tetragonal barium titanate (100) on a cubic silicon(110) substrate, lattice match 3; r2SCAN+rVV10; work of separation (WoS): 1.40 J/m^2; shortest interfacial contact distance: 1.65 Å; dipole-induced potential shift at the interface: -0.527 eV
P4/mmm TiAl(101) on I-42d CuGaS2(103); r2SCAN+rVV10 (remark: this method failed a lab check: work of separation); work of separation (WoS): 2.23 J/m^2
monoclinic aluminum niobate (001) on a hexagonal tungsten diselenide (0001) substrate; r2SCAN+rVV10; work of separation (WoS): 0.303 J/m^2; shortest interfacial contact distance: 3.19 Å; dipole-induced potential shift at the interface: 0.421 eV
α-Pt2Si(112) on a cubic FeCo(110) substrate; r2SCAN+rVV10; work of separation (WoS): 3.99 J/m^2; shortest interfacial contact distance: 2.49 Å; contact potential: 0.323 eV
trirutile magnesium bismuthate (110) on a cubic barium stannate (110) substrate; r2SCAN+rVV10; work of separation (WoS): 1.85 J/m^2; shortest interfacial contact distance: 2.00 Å; dipole-induced potential shift at the interface: 0.777 eV
Fm-3m Co2MnGe(110) on Pnma LaInO3(100); r2SCAN+rVV10 (remark: this method failed a lab check: work of separation); work of separation (WoS): 1.67 J/m^2
Pnma Co2Si(001) on Pm-3m Ca3PN(100), fit 3; r2SCAN+rVV10 (remark: this method failed a lab check: work of separation); work of separation (WoS): 1.99 J/m^2
R-3m PtTe(0001) on Fm-3m Na2Se(111); r2SCAN+rVV10 (remark: this method failed a lab check: work of separation); work of separation (WoS): 0.306 J/m^2
tetragonal barium tritelluride (101) on a rhombohedral RbPrSe2(0001) substrate, lattice match 3; r2SCAN+rVV10; work of separation (WoS): 0.425 J/m^2; shortest interfacial contact distance: 2.76 Å; dipole-induced potential shift at the interface: 2.51 eV
orthorhombic calcium orthostannate (010) on a hexagonal zinc oxide (0001)A substrate; r2SCAN+rVV10; work of separation (WoS): 2.21 J/m^2; shortest interfacial contact distance: 1.92 Å; dipole-induced potential shift at the interface: -0.304 eV
Pbcn V2C(010) on Pnma GeSe(100); r2SCAN+rVV10 (remark: this method failed a lab check: work of separation); work of separation (WoS): 2.30 J/m^2
cubic ceria(110) on a tetragonal magnesium fluoride (100) substrate; r2SCAN+rVV10; work of separation (WoS): 0.417 J/m^2; shortest interfacial contact distance: 2.57 Å; dipole-induced potential shift at the interface: -0.445 eV
tetragonal Ca2ZnN2(001) on a cubic Ca3BiN(100) substrate; r2SCAN+rVV10; work of separation (WoS): 0.992 J/m^2; shortest interfacial contact distance: 2.31 Å; dipole-induced potential shift at the interface: -0.905 eV
hexagonal technetium(0001) on a cubic cobalt disilicide (111) substrate; r2SCAN+rVV10; work of separation (WoS): 4.17 J/m^2; shortest interfacial contact distance: 2.33 Å; contact potential: -0.492 eV
molybdenum monocarbide (10−10) (tungsten carbide type) with a ruthenium(0001) overlayer; r2SCAN+rVV10; interfacial cleavage energy: 5.44 J/m^2; W_ad (capped at 2γ_metal): 5.44 J/m^2; Young contact angle θ_Y: 47.2 deg; interfacial distance: 1.58 Å
L21 Co2MnGe(100) on a tantalum nitride (10-10) (P-6m2) substrate; r2SCAN+rVV10; work of separation (WoS): 3.90 J/m^2; shortest interfacial contact distance: 1.84 Å; contact potential: -1.13 eV
rhombohedral KLaO2(10-14) on a cubic aluminum phosphide (110) substrate; r2SCAN+rVV10; work of separation (WoS): 0.969 J/m^2; shortest interfacial contact distance: 1.78 Å; dipole-induced potential shift at the interface: -3.21 eV
Fm-3m Ag(111) on I-4 Ti3Ge(101), fit 2; r2SCAN+rVV10; work of separation (WoS): 2.48 J/m^2; shortest interfacial contact distance: 2.56 Å; contact potential: 0.530 eV
Pnma NiGe(001) on F-43m BeSe(100); r2SCAN+rVV10 (remark: this method failed a lab check: work of separation); work of separation (WoS): 1.12 J/m^2
hexagonal zinc oxide (10-10) on a cubic hafnium oxide (111) substrate; r2SCAN+rVV10; work of separation (WoS): 1.39 J/m^2; shortest interfacial contact distance: 1.93 Å; dipole-induced potential shift at the interface: -0.302 eV
hexagonal boron nitride (0001) on a monoclinic CuNbO3(111) substrate; r2SCAN+rVV10; work of separation (WoS): 0.301 J/m^2; shortest interfacial contact distance: 2.74 Å; dipole-induced potential shift at the interface: -0.121 eV
cubic gallium arsenide (110) on a tetragonal copper indium diselenide (110) substrate; r2SCAN+rVV10; work of separation (WoS): 1.33 J/m^2; shortest interfacial contact distance: 2.35 Å; dipole-induced potential shift at the interface: -0.0833 eV
zirconia(−111) (baddeleyite structure) with an iron(110) overlayer; r2SCAN+rVV10 (remark: this method failed a lab check: a work of adhesion's change between two substrates); interfacial cleavage energy: 1.67 J/m^2; W_ad (capped at 2γ_metal): 1.67 J/m^2; Young contact angle θ_Y: 114 deg [lab value: Fe on ZrO2: work of adhesion 1.37 J/m² (liquid metal, in Ar + H2, sessile drop contact angle)]
monoclinic magnesium metavanadate (001) on a hexagonal tungsten diselenide (0001) substrate; r2SCAN+rVV10; work of separation (WoS): 0.240 J/m^2; shortest interfacial contact distance: 3.13 Å; dipole-induced potential shift at the interface: -0.0218 eV